When the reaction [C6H6N]* + TiBr4 → Br* + [C6H6N]TiBr3 at a full inhibitor layer of aniline (bound by aniline → C6H6N* + ½ H2; 5.4 per nm²), less one molecule per cell, on bare copper(111) (1.48 nm² surface unit cell) is calculated with r²SCAN+rVV10 (remark: not checked against measurements; a lower path may exist; from a constrained structure, not a true saddle; the top may be a constrained point on the way into the layer), the apparent barrier (transition state vs. separated reactants) is 0.86 eV and the reaction barrier from the adsorbed state is 1.29 eV.
When the reaction [C4H10Si]H* + Hf(NMe2)4 → [C4H10Si]Hf(NMe2)3* + HNMe2 (Hf(NMe2)4 = tetrakis(dimethylamido)hafnium) at a full inhibitor layer of butylsilane (bound by SiH3(nBu) → SiC4H11* + ½ H2; 4.7 per nm²) on bare tungsten(110) (1.48 nm² surface unit cell) is calculated with rev-vdW-DF2//r²SCAN+rVV10 (remark: not checked against measurements; from a constrained structure, not a true saddle), the apparent barrier (transition state vs. separated reactants) is 4.68 eV and the reaction barrier from the adsorbed state is 5.22 eV.
When the reaction O-H* + Hf(NMe2)4 → O-Hf(NMe2)3* + HNMe2 (Hf(NMe2)4 = tetrakis(dimethylamido)hafnium) at a full inhibitor layer of FC6H4NH2 (bound by FC6H4NH2 + OH* → C6H5NF* + H2O; 3.3 per nm²), less one molecule per cell, on a-HfO₂ with an OH site density of 6.7 sites/nm² (1.19 nm² surface unit cell) is calculated with rev-vdW-DF2//r²SCAN+rVV10 (remark: not checked against measurements; one patch of a glass that a learned potential made), the apparent barrier (transition state vs. separated reactants) is -0.22 eV, the reaction barrier from the adsorbed state is 0.70 eV, the inhibitor-induced shift in transition-state energy (inhibited minus uninhibited surface, each at its best site) is 1.45 eV, the final-state energy with products adsorbed, relative to reactants at infinite separation is -1.18 eV and the overall energy change of reaction from isolated reactants to isolated products is -1.07 eV.
When the reaction Mo(MeCp)(CO)2(NO) → Mo(MeCp)(CO)(NO)* + CO (Mo(MeCp)(CO)2(NO) = dicarbonyl(methylcyclopentadienyl)(nitrosyl)molybdenum) at a full inhibitor layer of acetic acid (bound by AcOH + OH* → C2H3O2* + H2O; 3.4 per nm²), less one molecule per cell, on a-SiO₂ with an OH site density of 4.1 sites/nm² (1.45 nm² surface unit cell) is calculated with HSE06-D3(BJ)//r²SCAN+rVV10 (remark: not checked against measurements; an unconfirmed saddle; one patch of a glass that a learned potential made; the slab has a lower form), the apparent barrier (transition state vs. separated reactants) is 1.10 eV, the reaction barrier from the adsorbed state is 1.87 eV and the inhibitor-induced shift in transition-state energy (inhibited minus uninhibited surface, each at its best site) is 0.31 eV.